Simulation summary

Crystal, Symmetry, System, Method, RPBE molecular adsorption energy of NH3 [eV]
EuZn5 (10-10), "P6/mmm, hexagonal", -, RPBE, -0.53
Y3Ni4P4, Immm, (017) surface, RPBE, -0.80
LiY3Te4 (1 0 0), "I4/mmm, tetragonal", -, RPBE, -0.69
ThHg2 (10-12), "P6_3/mmc, hexagonal", -, RPBE, -0.75
LaGe, Cmcm, (021) surface, RPBE, -0.54
HfZrO (0001), "P3m1, trigonal", -, RPBE, -0.34
Dy3Cu4Sn4 (0 1 1), "Immm, orthorhombic", -, RPBE, -0.87
NbSi (1 1 1), "Cmcm, orthorhombic", -, RPBE, -0.49